## AuLiCu2 [P4/mmm]
HSE06 results
formation energy: -0.21 eV/atom

## Cu2GeSc2Sn [No. 156]
SCAN results
formation energy: -0.70 eV/atom

## AgScSnZn [No. 47]
HSE06 results
formation energy: -0.36 eV/atom

## PbSi3Sn6 [No. 160]
PET-OMAD-S (machine-learned potential) results
formation energy: 0.20 eV/atom

## Sn3Ge3C2 [R3m]
PET-OMAD-S (machine-learned potential) results
formation energy: 0.39 eV/atom

## Al3CdInO8Zn [No. 8]
optPBE-vdW results
formation energy: -2.34 eV/atom

## Ti3W2Zn [No. 65]
SG4 results
remark: doubtful: it includes the strain energy of another functional's geometry
formation energy: -0.04 eV/atom

## Ba6MgZnSe8 [R32]
GGA-PBEsol results
formation energy: -1.74 eV/atom

## At6F3LaSc2 [No. 8]
rVV10 results
formation energy: -2.13 eV/atom

## Ca4As2BrI [R-3m]
LDA results
formation energy: -1.78 eV/atom

## CuAl2-type NiTa2
rVV10 results
formation energy: -0.23 eV/atom

## CsHg2InSe4 [I222]
GGA-PBEsol results
formation energy: -0.55 eV/atom

## NiInAs [P4/nmm]
SevenNet-l3i5 (machine-learned potential) results
formation energy: -0.14 eV/atom

## Pb2SSe [No. 12]
HSE06 results
formation energy: -0.58 eV/atom

## F6HfMg [No. 12]
r2SCAN+D3(BJ)-ATM results
formation energy: -4.00 eV/atom

## As5Ga4In [No. 160]
r2SCAN+SOC results
remark: doubtful: it includes the strain energy of another functional's geometry
formation energy: -0.43 eV/atom

## I2LiTl [No. 63]
HSE06 results
formation energy: -1.09 eV/atom

## CHf2Ti2 [No. 164]
GGA-PBEsol results
formation energy: -0.33 eV/atom

## GeHf4Si3 [No. 6]
PET-OMat-S (machine-learned potential) results
formation energy: -0.76 eV/atom

## Mg2Ni3Si [R-3m]
GGA-PBEsol results
formation energy: -0.49 eV/atom

## BaHfNbO6Sr [No. 216]
SCAN results
formation energy: -3.38 eV/atom

## As2HgS4 [No. 12]
GGA-PBEsol results
formation energy: -0.15 eV/atom

## La2PdCuGe2 [P-6m2]
GGA-PBEsol results
formation energy: -0.80 eV/atom

## HfInMg2Rh4 [No. 123]
GGA-PBEsol results
formation energy: -0.70 eV/atom